Simulation summary

[DFT (PBEsol)] CaLaPt2Zn2 in P-3m1: lowest optical phonon at the zone centre (negative if imaginary) = 62.45 cm⁻¹
[hybrid DFT (HSE06)] Ta2NbRu6Pt3 in C2/m: density of states within about 0.4 eV of the Fermi level = 0.473 states/eV per atom
[DFT (r2SCAN)] FeGa2Si in P63/mmc, #194, -3.6% isotropic strain within the (0001) plane: volume = 12.8 Å³ per atom
[HSE03] Al7Pd5 in I4mm, #107: density of states within about 0.4 eV of the Fermi level = 0.286 states/eV per atom